DFT results

Y2CuSi3 (No. 187) / r²SCAN / calculated energy gap 0.00 eV
MnNi4Ga3 (No. 166) / r²SCAN / calculated energy gap 0.00 eV
TlSbO2 (No. 15) / r2SCAN+rVV10 / calculated energy gap 1.34 eV
Ga2PSe (No. 186) / DD-RSH-CAM with spin-orbit coupling / calculated energy gap 1.52 eV
fluorite CdF2 (No. 225) / HSE / calculated energy gap 5.21 eV; vs lab value: band gap = 8.0 eV (approximate)
Cd2InAsS2 (No. 36) / r2SCAN+rVV10 / calculated energy gap 0.62 eV
Mg2AlAsN4 (I-4) / HSE / calculated energy gap 4.62 eV
cubic spinel ZnIn2O4 / DD-r2SCANH with spin-orbit coupling / calculated energy gap 3.92 eV
Au3ScO6 (No. 12) / HSE / calculated energy gap 2.46 eV
ZrW2O8 (No. 198) / HSE / calculated energy gap 5.20 eV; vs lab value: band gap = 4.0 eV (powder)
AgCuCdSiTe4 (No. 82) / HSE / calculated energy gap 1.17 eV
AuCu3-type ThSn3 / r²SCAN / calculated energy gap 0.00 eV; vs lab value: band gap = 0 eV (L1_2, a metal, no gap)